DFT results

Compound & Space group & System & Functional & Remark & Result \\
\hline
trigonal Mn$_{2}$CrCu$_{6}$F$_{18}$ & P$\bar{3}$m1, #164 & - & PBE+U & - & a-axis lattice constant 9.213 angstrom; c 4.633 angstrom \\
trigonal ordered Hg$_{0.5}$Zn$_{0.5}$S$_{0.75}$Se$_{0.25}$ & P3m1, #156 & - & DFT-HSE06 & - & computed minimum direct band gap 0.885 eV \\
orthorhombic CrSBr & Pmmn, #59 & - & rVV10 & - & mean atomic volume 22.5 Å³ per atom \\
orthorhombic Hf$_{2}$PbCaO$_{6}$ & Amm2, #38 & - & DFT-HSE06 & - & computed bandgap energy 4.41 eV \\
monoclinic InCuCl$_{4}$ & C2/m, #12 & - & PBE+D3(BJ) & - & E$_{form}$ -0.90 eV/atom \\
monoclinic ordered Rb$_{0.5}$K$_{0.5}$H$_{2}$N & Pm, #6 & uniaxial strain ∥ [100]: +1.5% & DFT (LDA) & - & maximum first-shell K–neighbour separation r$_{max}$ 3.047 angstrom; average lateral strain -0.440 % \\
trigonal ordered Cd$_{0.5}$Hg$_{0.5}$S$_{0.75}$Se$_{0.25}$ & P3m1, #156 & - & DFT-PBE & doubtful & second-order elastic constant C$_{44}$ 12.29 GPa; Poisson's ratio (Hill) 0.367; aggregate compressional wave velocity V$_{P}$ 3.331 km s⁻¹; transverse acoustic velocity v$_{T}$ in polycrystalline form 1.526 km s⁻¹; Debye temperature Θ$_{D}$ from the average sound velocity 169.9 K \\
2H-ScCuO2 & P63/mmc & -1.6% biaxial strain in the (0001) plane & DFT-PBE & - & lowest zone-center optical phonon frequency (negative if imaginary) 54.65 cm⁻¹; average electronic part of the relative permittivity 5.934 \\
In3AlP3As & R3m & - & DFT (LDA) & - & computed minimum direct band gap 0.563 eV \\
monoclinic GaRb$_{3}$O$_{3}$ & C2/m, #12 & constrained to the K$_{3}$GaO$_{3}$ lattice & DFT-PBE & - & computed bandgap energy 3.12 eV \\
orthorhombic AlGaNP & Pmm2, #25 & - & PET-MAD-S 1.6 (machine-learned potential) & - & E$_{form}$ -0.62 eV/atom \\
rhombohedral TaLi$_{2}$SbO$_{6}$ & R3, #146 & under 6 GPa pressure & HSE06@PBE & - & computed minimum direct band gap 5.323 eV \\